Calculated properties

* orthorhombic Cu5 Ni1 Zn6 [#71]: DFT (r2SCAN) formation energy -0.13 eV per atom
* Ta5Ru6Zn [Cmmm]: DFT (r2SCAN) calculated bandgap energy 0.00 eV
* monoclinic Rh1 S2 Se3 Y6 [#12]: DFT (r2SCAN) imaginary dielectric function ε_2 (interband only) at 3 eV 5.6, imaginary dielectric function ε_2 (interband only) at 5 eV 6.1
* monoclinic Np1 Rb2 S6 U2 [#12]: r2SCAN+rVV10 total magnetic moment per atom 0.82 μB per atom
* orthorhombic Ag3 In5 La2 [#36]: DFT (r2SCAN) mean Bader charge on lanthanum atoms 1.42 e, mean Bader charge on silver atoms -0.73 e, mean Bader charge on indium atoms -0.13 e
* Sr2Pt4AgSn3 [P-4m2]: DFT (r2SCAN) mean Bader charge on strontium atoms 1.46 e, mean Bader charge on platinum atoms -1.13 e, mean Bader charge on silver atoms -0.05 e, mean Bader charge on tin atoms 0.55 e
* monoclinic Ba4 Pt1 Rh1 [#14]: DFT (r2SCAN) V_zz(Rh) -1.60 ×10²¹ V/m², (V_xx − V_yy)/V_zz at the Rh site 0.68
* orthorhombic F8 Mg1 Mn2 Pb1 [#65]: r2SCAN+U average QTAIM atomic volume of Pb 21.1 Å^3, average QTAIM atomic volume of Mg 4.6 Å^3, average QTAIM atomic volume of Mn 10.6 Å^3, average QTAIM atomic volume of F 15.3 Å^3
* orthorhombic Ag3 Ba1 La1 [#63]: DFT (r2SCAN) magnetisation μ_0M 0.032 T, spin polarisation at the Fermi level 8 %
* CaNiGe2O6 [C2/c]: r2SCAN+U shifted to the HSE06 gap refractive index extrapolated to infinite wavelength 1.83, ε_∞ 3.35, optical constant n at 589 nm 1.86, birefringence in the long-wavelength limit 0.048, Δn(589 nm) 0.051, reciprocal dispersive power 43
* monoclinic Be1 Cl6 Na4 [#9]: r2SCAN+rVV10 m_e* (16° from [001]) 0.45 mₑ, electron mass transverse to that direction 0.46 mₑ
* cubic As1 Co1 Te1 [#198]: DFT (r2SCAN) occupation n_5s per Te atom 1.8, band center ε_5s − E_VBM of occupied Te states -11.68 eV, occupation n_5p per Te atom 4.0, band center ε_5p − E_VBM of occupied Te states -3.67 eV